First-principles data

Measurements on unstrained SiC (3C, F-43m) find a hole mass of 0.45 m_e. According to PBE+D3(BJ), 3C-SiC (-1% uniaxial strain along [001]) has a hole conductivity effective mass (directional harmonic mean) of 0.494 m_e, a strain energy of 1.161 meV atom⁻¹ and an axial stress under uniaxial loading (tensile positive) of -3.154 GPa.
According to DFT (PBEsol), monoclinic Cd3TeO6 in P21/c (-1.5% biaxial strain in the (010) plane) has a hole conductivity effective mass (directional harmonic mean) of 1.513 m_e, a strain energy of 3.704 meV atom⁻¹ and a mean in-plane stress σ_∥ (positive = tensile) of -2.998 GPa.